Q: What does DFT-r2SCAN give for L12 TiCo3 [Pm-3m] (remark: metallic, and in good metals electrons carry most of the heat)?
A: The bulk over shear modulus is 3.17, the longitudinal sound speed is 5.94 km/s, the transverse sound speed is 2.80 km/s, the mean sound speed is 3.15 km/s, the Debye temperature is 415 K and the minimum lattice thermal conductivity is 1.3 W/(m K).

Q: What does DFT-r2SCAN give for Mg2Pd5GeSi2 [P4/mbm]?
A: The colour CIELAB (L*) is 81, the colour CIELAB (a*) is -1, the colour CIELAB (b*) is 12 and the colour CIELAB (C*) is 12.

Q: What does r2SCAN+U give for Na2TlPuBr6 [R3]?
A: The site moments (Pu) is 4.82 μB.

Task: estimate the DFT-r2SCAN result for Nb2NiPd9 [P4/mmm].
Answer: net moment 0.0 μB/atom

Q: What does DFT-r2SCAN give for TiV2 [I4/mmm] (remark: With all its spins parallel, the crystal lies 99 meV per spin above this order in r2SCAN, which is far less than in the model. So its spins don't follow the model, and none of these values can be relied on)?
A: The mean spins with what they induce (V) is 2.19 μB.

Q: What does r2SCAN+rVV10 give for RbCeCdSe3 [Cmcm]?
A: The volume is 31 Å³/atom.

Task: estimate the DFT-r2SCAN result for ScRh3C [Pm-3m].
Answer: electrons per atom (filled shells, Sc 3d) 1.6, band centre from the Fermi level (filled shells, Sc 3d) -3.02 eV, electrons per atom (filled shells, Rh 4d) 8.1, band centre from the Fermi level (filled shells, Rh 4d) -3.08 eV, electrons per atom (filled shells, C 2p) 3.1 and band centre from the Fermi level (filled shells, C 2p) -6.22 eV

Task: estimate the DFT-r2SCAN result for Y5Ga3 [P4/ncc].
Answer: plasma frequency 1.65 eV, rms Fermi velocity 1.95 ×10⁵ m/s, resistivity times mean free path 38.6 ×10⁻¹⁶ Ω m², lowest plasma frequency 1.47 eV, highest plasma frequency 1.74 eV and resistivity times mean free path along best axis 35.4 ×10⁻¹⁶ Ω m²

Task: estimate the r2SCAN+rVV10 shifted to the HSE06 gap result for C12H13FO4 [P21].
Answer: onset of direct absorption at 1 per μm 4.69 eV, theoretical onset above band gap 0.19 eV, onset of direct absorption at 10 per μm 4.75 eV, direct absorption at 589 nm 0.00 per μm and efficiency of an ideal solar cell 0.5 μm thick by direct absorption 0.0 %

Task: estimate the r2SCAN+rVV10 result for NaMgScCl6 [P-31c].
Answer: hole mass (in the ab plane) 17 m_e and hole mass (along c) 1.3 m_e

Task: estimate the r2SCAN+rVV10 result for LiTlPaTe3 [P21/m].
Answer: mean electron mass 7.40 m_e

Q: What does DFT-r2SCAN give for C1b MnAuSb?
A: The energy of formation is -0.1 eV/atom.

Q: What does DFT-r2SCAN give for Ca2Ru2Ge2C [C2/m]?
A: The interband ε2 (0.5 eV) is 23, the interband ε2 (0.75 eV) is 20, the interband ε2 (1 eV) is 17, the interband ε2 (1.25 eV) is 18, the interband ε2 (1.5 eV) is 15 and the interband ε2 (2 eV) is 13.

Task: estimate the DFT-r2SCAN result for La3AlTiS7 [P63].
Answer: mean Bader charge (La) 1.93 e, mean Bader charge (Al) 2.35 e, mean Bader charge (Ti) 1.46 e and mean Bader charge (S) -1.37 e

Q: What does DFT-r2SCAN give for DyCoSn [Pnma]?
A: The resistivity times mean free path along worst axis is 46.9 ×10⁻¹⁶ Ω m².

Q: What does DFT-HSE06 give for Tl2RuBr2Cl4 [C2/m]?
A: The theoretical band gap is 1.3 eV.